tetragonal CuMgAsSe<sub>4</sub> (I-4, no. 82) | r2SCAN+rVV10 | total magnetic moment per atom 0.0 μ_B/atom